Calculations on monoclinic V₂Mo₂S₄TeSe₃ in Pm, #6 with vdW-DF-cx (remark: doubtful: it includes the strain energy of another functional's geometry) yield an energy of mixing from VMoS2Te2 and VMoS2Se2 in the R3m structure of 3.034 meV/atom.

Calculations on monoclinic V₂Mo₂S₄Te₃Se in Pm, #6 with vdW-DF-cx (remark: doubtful: it includes the strain energy of another functional's geometry) yield an energy of mixing from VMoS2Te2 and VMoS2Se2 in the R3m structure of 3.703 meV/atom.